When PPtY in P6̄m2, #187 is calculated with r2SCAN, the 450 nm reflectance is 36 %, the 550 nm reflectance is 39 %, the 633 nm reflectance is 46 % and the 650 nm reflectance is 46 %.
We ran r2SCAN+rVV10 on C₁₆H₈Fe₃N₂O₉S₂ in P1̄, #2 and found that its hull distance is 289 meV/atom, its energy of cohesion is 5.37 eV/atom and its crystal density is 1.96 g/cm^3.
We ran r2SCAN on AgAsOS in P2₁, #4 and found that its single-crystal elastic constant C44 is 8.5 GPa, its single-crystal elastic constant C55 is 7.0 GPa, its single-crystal elastic constant C66 is 11.4 GPa, its single-crystal elastic constant C15 is -3.4 GPa, its single-crystal elastic constant C25 is 0.3 GPa and its single-crystal elastic constant C35 is 9.6 GPa.
When Cr₂Mn₅N₂ in C2/m, #12 is calculated with r2SCAN, the shortest Mn–N distance is 1.92 Å and the shortest Cr–N distance is 1.93 Å.